DFT (LDA) predicts that a 2D sheet of ordered PtS₀.₇₅Se₁.₂₅ has a theoretical maximum bandgap in the neighbourhood of the Fermi energy of 1.336 eV and a theoretical energy separation between the highest filled and lowest empty states of 1.336 eV.
HISS+SOC gives the (110) surface of tetragonal MgY₂Au intermetallic (#123) (7.8 Å film) a work function φ of 3.6 eV.
DFT-PBEsol gives the point defect Vac_In (q = 0) in tetragonal Ag₉In₂Bi intermetallic (#123) (24-atom cell) a mean density of states in a window of roughly ±0.4 eV centred on EF of 0.300 states/eV per atom.
DFT-PBEsol gives hexagonal yttrium nickel antimonide (Y₆NiSb₂) (#189) a spin polarization near the Fermi level of 0.33 % and a maximum site-projected spin moment of 0.082 μB.
PET-OMAD-S (machine-learned potential) predicts that orthorhombic ordered MgGe₀.₅Si₀.₅N₂ (#31) (remark: without LO-TO splitting) has a highest optical phonon frequency at Γ of 847 cm-1.
DFT-PBEsol gives a neutral Cr-on-Ti antisite in AgCrTiS4 (P2/m) (28-atom cell, from the pure elements) a formation energy of 2.4 eV.
TM gives orthorhombic CuCo₂Sn₂ intermetallic (#51) a mean density of states in a window of roughly ±0.4 eV centred on EF of 0.604 states/eV per atom, a spin polarization near the Fermi level of -9.70 % and a maximum site-projected spin moment of 0.547 μB.
DFT (LDA) predicts that the (100) surface of orthorhombic francium silver sulfide (FrAgS) (#63) (10.7 Å film) has an electron affinity χ of 2.9 eV.
r2SCANh predicts that a neutral Sb-on-Ga antisite (site 1 of 3) in InGa3Al2Sb6 (C2) (36-atom cell) has a theoretical maximum bandgap in the neighbourhood of the Fermi energy of 0.235 eV and a theoretical energy separation between the highest filled and lowest empty states of 0.235 eV.
DFT-PBEsol predicts that monoclinic Ga₄InPN₃Sb (#8) (remark: doubtful: the cell and its end members may not have kept one structure) has an energy of mixing ΔE_mix (reference states: InGa₄P₄Sb and InGa₄N₄Sb, both in space group Imm2) of 83.22 meV atom⁻¹.
DFT-PBEsol gives Mg2RhNiSb2 (Ibam) a cell volume per atom of 19 Å³ per atom.
HISS predicts that the (010) surface of Rb4NiO4 (C2/m) (6.3 Å film) has a theoretical band gap of 2.2 eV.
DFT-PBEsol predicts that the (0001) surface of hexagonal MnPt₃ intermetallic (#194) (4.5 Å film) has a mean density of states in a window of roughly ±0.2 eV centred on EF of 1.145 states/eV per atom, a spin polarization near the Fermi level of 5.60 % and a maximum site-projected spin moment of 4.013 μB.
DFT (r2SCAN) predicts that the point defect Ge_Bi in hexagonal Zr₆RhBi₂ intermetallic (#189) (1 in 6) has a unit-cell edge length a of 7.924 Å, a unit cell dimension c of 3.670 Å, a ⟨d⟩ from the doped site to its 9 NNs of 2.937 Å and a relative change in mean atomic volume of -1.724 %.
DFT-PBEsol predicts that the (100) surface of tetragonal thorium palladium germanide (ThPd₂Ge₂) (#139) (6.4 Å film) has a work function φ of 4.2 eV.
HSE12 gives the point defect Al_Si in tetragonal titanium nickel silicide (TiNi₂Si₂) (#139) (10% Al) a mean density of states in a window of roughly ±0.4 eV centred on EF of 0.455 states/eV per atom.
rev-vdW-DF2 predicts that the point defect Vac_N (q = 0) in tetragonal strontium ruthenium gallium nitride (Sr₂RuGaN) (#123) (30-atom cell, from the pure elements) (remark: doubtful: it includes the strain energy of another functional's geometry) has a formation energy of 3.6 eV.
hybrid DFT (HSE06) gives the point defect Caᵢ (q = 0) in tetragonal CaLa₉Y₂ intermetallic (#123) (24-atom cell) a mean density of states in a window of roughly ±0.4 eV centred on EF of 0.952 states/eV per atom.
DFT-PBEsol gives the (10-10) surface of Au2In6Sn (P-3m1) (4.0 Å film) a γ_surf of 0.7 J m-2.
DFT (r2SCAN) gives the (110) surface of Cd3HgO4 (Pmn21) (9.6 Å film) a valence band maximum below the vacuum level of 6.1 eV.
PET-OMat-S (machine-learned potential) predicts that the point defect Vac_Sb (q = 0) in C1b MnNiSb (24-atom cell, from the pure elements) has a formation energy of 3.7 eV.
DFT-PBEsol gives La8AgGa2 (P-1) a unit-cell edge length a of 5.110 Å, a lattice parameter b of 6.995 Å and a unit cell dimension c of 9.723 Å.
hybrid DFT (HSE06) gives Pb7HgTe8 (Pmmm) a theoretical maximum bandgap in the neighbourhood of the Fermi energy of 0.424 eV and a theoretical energy separation between the highest filled and lowest empty states of 0.424 eV.
DFT-PBEsol predicts that the (100) surface of tetragonal tungsten chromium boride (WCrB₂) (#109) (7.5 Å film) has a work function φ of 4.8 eV.
DFT-PBEsol gives the (001) surface of monoclinic yttrium tantalum carbide (Y₂Ta₂C₃) (#12) (16.3 Å film) a theoretical band gap of 0.0 eV.
DFT (r2SCAN) gives the (10-11) surface of rhombohedral Sc₄Co₂Cu intermetallic (#166) (11.2 Å film) a mean density of states in a window of roughly ±0.2 eV centred on EF of 0.766 states/eV per atom.
SG4 gives ScAs (P63/mmc) a mean density of states in a window of roughly ±0.4 eV centred on EF of 0.192 states/eV per atom.
HISS gives monoclinic SiSe₂ (#14) a theoretical maximum bandgap in the neighbourhood of the Fermi energy of 3.673 eV and a theoretical energy separation between the highest filled and lowest empty states of 3.673 eV. In experiments on SiSe2 (phase not stated), the band gap is 2.4 eV.
DFT (r2SCAN) predicts that rhombohedral Ru₅Rh intermetallic (#155) has a cell volume per atom of 14 Å³ per atom.
r2SCAN+D3(BJ)-ATM gives the point defect Zr_Y in tetragonal calcium yttrium rhodium germanide (CaYRh₄Ge₄) (#123) (1 in 4) a substitution energy of 1.3 eV.
mBEEF gives the point defect Vac_Na (q = 0) in monoclinic NaAsS₂ (#9) (32-atom cell) a total spin magnetic moment of the cell of 1 μB and a maximum site-projected spin moment of 0.136 μB.
DFT (r2SCAN) gives orthorhombic cobalt chromium phosphide (CoCrP₂) (#26) a mean density of states in a window of roughly ±0.2 eV centred on EF of 0.323 states/eV per atom, a spin polarization near the Fermi level of -24.01 % and a maximum site-projected spin moment of 1.488 μB.